Computed values

[r2SCAN+rVV10] zirconium disulphide (ZrS2), two-dimensional structure, parallel bilayer, S-on-Zr stacking: ionization energy = 6.70 eV
[DFT (LDA)] stannic sulfide (SnS2), two-dimensional structure, two monolayers in the same orientation, sulfur above sulfur: ionization energy = 6.79 eV
[optB88-vdW] plumbous bromide (PbBr2), two-dimensional structure, double layer, interlayer rotation 180°, Br at the Pb top site: ionization energy = 7.18 eV
[HSE06@PBE] tungsten(IV) sulfide (WS2), two-dimensional structure, double layer, interlayer rotation 180°, S at the W top site: ionization energy = 5.48 eV
[rev-vdW-DF2] molybdenum(IV) telluride (MoTe2), two-dimensional structure, 2L, θ = 180°, Te-over-hollow registry: ionization energy = 5.08 eV
[rev-vdW-DF2] WSeTe, sheet (remark: doubtful): ionization energy = 4.81 eV
[DFT-PBE] molybdenum(IV) selenide (MoSe2), two-dimensional structure, two stacked monolayers, same orientation, selenium over hollow sites (remark: doubtful): ionization energy = 5.12 eV
[DFT (r2SCAN)] WTe2, sheet, two layers, parallel, Te over Te: ionization energy = 4.79 eV
[hybrid DFT (HSE06)] zirconium nitride bromide (ZrNBr), two-dimensional structure: ionization energy = 6.95 eV
[rev-vdW-DF2] germanium(II) selenide (GeSe), two-dimensional structure, two monolayers in the same orientation, germanium above germanium (remark: doubtful): ionization energy = 5.91 eV
[PBE+D3(BJ)] ordered GaSe0.5S0.5, two-dimensional structure, double layer, interlayer rotation 180°, Se at the S top site (remark: doubtful): ionization energy = 6.09 eV
[PBE+D3] BiSSbTe2, two-dimensional structure, two monolayers in the same orientation, tellurium above tellurium (remark: doubtful): ionization energy = 4.94 eV
[PBE+D3(BJ)] CSSiSn, two-dimensional structure, double layer, interlayer rotation 180°, Sn–Sn eclipsed across the interface (remark: doubtful): ionization energy = 3.68 eV
[PBE+D3(BJ)] platinum(IV) selenide (PtSe2), two-dimensional structure, parallel bilayer, Se-on-Pt stacking: ionization energy = 5.14 eV
[PBE+D3(BJ)] PtSSe, sheet, two layers, parallel, Se over Se (remark: doubtful): ionization energy = 5.67 eV
[PBE+D3(BJ)] gallium monotelluride (GaTe), two-dimensional structure, double layer, interlayer rotation 180°, Te at the Ga top site: ionization energy = 4.89 eV